{"formula": "the reaction SiBr2I2* → SiBrI2* + Br* on Si-terminated tetragonal MoSi2(112)", "xc": "harmonic transition-state theory on optB88-vdW//rev-vdW-DF2", "remark": "the same calculation in rev-vdW-DF2 missed its lab check on barriers; an adsorbate has partly split; the barrier may be far too high, as the path may not begin at the reactant's lowest pose; the saddle is mainly another motion than the bond's breaking", "200 °C forward rate constant, log10(k/s⁻¹)": -2.1, "300 °C forward rate constant, log10(k/s⁻¹)": 0.4, "400 °C forward rate constant, log10(k/s⁻¹)": 2.2}
{"formula": "proton bound to O at the 180° domain wall on (100) in tetragonal PbTiO3", "case": "epitaxially strained to SrTiO₃ (a and b fixed), charge state q = +1, defect at fractional coordinates (0.5, 0.5, 0) of the non-polar parent cell, one defect per 65 Å² of wall, planar wall motion", "xc": "r²SCAN+rVV10", "remark": "not checked against measurements", "intrinsic domain-wall motion barrier (no defect) for the same wall area [eV]": 0.317}
{"formula": "anion dissociation (TeOBr⁻ → TeBr + O⁻, gas phase)", "xc": "ωB97M-V//ωB97X-D3(BJ)", "remark": "not checked against measurements; a ground state's spin is unsure", "fragmentation energy at 0 K [eV]": 4.20}
{"formula": "orthorhombic antipolar ZrO₂ (space group No. 61, Pbca) containing indium on 12.5% and niobium on 12.5% of its cation sites", "case": "relaxed lattice parameters and positions (zero stress), one Zr₂₄In₄Nb₄O₆₄ SQS, no configurational averaging", "xc": "r2SCAN", "remark": "not checked against measurements", "ΔE vs. Pca2_1 [meV per formula unit]": -5.9}
{"formula": "bare rutile TiO2(110)", "case": "ordered monolayer of the thiol C8H18S (R-SH → RS* + H*, R = octyl, H* on a surface anion), coverage 2.61 molecules nm⁻², 1 per surface cell", "xc": "r²SCAN+rVV10 on rev-vdW-DF2 geometries", "remark": "this kind of calculation missed its lab check; sensitive to the slab's thickness; such changes were mostly too negative", "change in work function after coating, taken as the vacuum-level step with band bending neglected [eV]": -0.69}
{"formula": "bare Ir(111)", "case": "C atom (bonded to O, and to Ir of the surface) of intact adsorbed CO, coverage 0.98 per nm²", "xc": "r²SCAN+rVV10", "bonded C–O distance [Å]": 1.15, "interatomic distance of the C-Ir bond (adsorbate to substrate) [Å]": 1.83, "z coordinate relative to the highest non-hydrogen atom of the slab without adsorbate [Å]": 2.1}
{"formula": "ferroelectric lithium metaniobate", "case": "yttrium atom occupying a lithium lattice site (YLi)", "xc": "DD-RSH-CAM", "zero-phonon line (ZPL) for hole capture at q = +1 [eV]": 5.14, "relaxation energy E_rel (hole capture, initial charge +1) [eV]": 0.78, "average vibrational quantum for hole capture by a center of charge +1 [meV]": 95, "S (Huang–Rhys, lower bound) for h⁺ capture at q = +1": 8.2, "crossing-point barrier for nonradiative multiphonon hole capture by the center in charge state +1 [eV]": 6.14, "emission peak energy for radiative hole capture in charge state +1 [eV]": 4.37}
{"formula": "CHNH2 adsorbed on Si-terminated TaSi2(10-12)", "xc": "RPBE//rev-vdW-DF2", "remark": "the same calculation in rev-vdW-DF2 missed its lab check; the surface itself rearranges", "formation energy relative to CH₄(g), NH₃(g) and H₂(g) [eV]": 1.71}
{"formula": "aqueous [Zr(OH)₄(H₂O)₂] complex", "case": "singlet with a distorted octahedral ligand arrangement", "xc": "ωB97M-V/SMD//B3LYP-D4 with no outer waters", "energy of the highest occupied molecular orbital [eV]": -10.620, "LUMO energy level (E_LUMO, potentially a diffuse state) [eV]": 0.563, "continuum solvation free energy ΔG_solv [kJ/mol]": -176.8, "dipole moment [D]": 12.21}
{"formula": "non-crystalline In–Ga–Zn oxide with [In]:[Ga]:[Zn] = 5:1:6", "case": "In atom (neighbours O at 2.05, 2.06, 2.08 and 2.11 Å; nearest metal Zn at 3.23 Å; 2.56 Å from the defect) at an O vacancy holding two H (charge +1; as two H on metals; the missing O was bonded to 2 In and 1 Ga; nearest metals Ga at 1.7 Å, In at 2.1 Å, Zn at 3.1 Å, In at 3.3 Å and Zn at 3.3 Å)", "xc": "LAK on r²SCAN geometries", "remark": "a learned potential made the glass; the structure isn't a minimum in HSE06; this form is never the stable one in HSE06", "integrated s spin density within the atom's PAW sphere [electrons]": -0.003, "p spin population ρp inside the atom's PAW sphere [electrons]": -0.003, "net spin of d character in the atom's projector augmented-wave sphere [electrons]": 0.001}
{"formula": "Cl-passivated Ge(111)", "case": "reaction AsH3(g) + Cl* → AsH2* + HCl(g) (exchange with a surface group; the two bonds swap partners) at a surface Ge atom, 1.25 nm² supercell", "xc": "transition-state theory on HSE06-D3(BJ)//r²SCAN+rVV10 with a ωB97M-V cluster correction", "remark": "not checked against measurements", "log10 of the number of barrier crossings per second per free site from the gas at 1 Torr, 300 °C": -12.1, "log10 of the number of barrier crossings per second per free site from the gas at 1 Torr, 400 °C": -10.0, "log10 of the number of barrier crossings per second per free site from the gas at 1 Torr, 500 °C": -8.4}
{"formula": "gas-phase reaction AlMeCl2(PH3) → AlMeCl2 + PH3", "xc": "a collision-limit estimate on PBE0-D3(BJ)", "remark": "not checked against measurements", "log10(k∞,max/s⁻¹) at 200 °C": 9.5, "log10(k∞,max/s⁻¹) at 300 °C": 10.8, "log10(k∞,max/s⁻¹) at 400 °C": 11.7}
{"formula": "missing oxygen atom in amorphous In-Ga-Zn oxide with In, Ga and Zn in the atomic ratio 4:1:1", "case": "174-atom cell, configuration 6", "xc": "r2SCAN", "remark": "a learned potential made the glass; not checked against measurements", "⟨E⟩ over all locally relaxed O sites minus E of the most stable configuration found, charge state +2 [eV]": 1.38, "site-to-site standard deviation of the energy across all O sites, charge state +2, local relaxation only [eV]": 0.66}
{"formula": "bare WC(0001), ending in W", "case": "etch step SF6(g) → 3 F (each on 1 W) + SF3 (near the surface, with no covalent bond to it), where the SF3 is held as a cation (SF6 breaking its S-F bond), 0.88 nm² cell", "xc": "r²SCAN+rVV10", "ΔE_ZPE for the barrier measured from the adsorbed state [eV]": -0.10, "ZPE correction to the transition-state energy (vs. separated reactants) [eV]": -0.09, "zero-point correction to the adsorption energy before reaction [eV]": 0, "ZPE correction to the reaction energy (separated reactants → product) [eV]": -0.16}
{"formula": "the transition state of the gas-phase oxidative addition IrCl(CO)2 + NH3 → IrH(NH2)Cl(CO)2", "case": "singlet path", "xc": "ωB97X-D3(BJ)", "length of the N-H bond being cleaved [Å]": 1.66, "Mayer bond order for the N-H bond being cleaved": 0.31, "length of the forming Ir–N bond [Å]": 2.00, "Mayer bond order of the developing iridium–nitrogen bond": 0.77, "length of the forming Ir–H bond [Å]": 1.60, "Mayer bond order of the developing iridium–hydrogen bond": 0.71}
{"formula": "Ir(111)/Pca2_1-Hf₀.₅Zr₀.₅O₂(111)/Ir(111) junction in short circuit", "case": "4 cation layers, ordered alloy, fcc Ir strained to match the film, abrupt interfaces, single domain, polarization referenced to cubic fluorite, layers numbered along the polarization direction", "xc": "r²SCAN+rVV10", "remark": "not checked against measurements", "LDOS at EF (cation plane 1) [per eV per cation]": 0.053, "LDOS at EF (cation plane 2) [per eV per cation]": 0.0033, "LDOS at EF (cation plane 3) [per eV per cation]": 0.0043, "LDOS at EF (cation plane 4) [per eV per cation]": 0.074}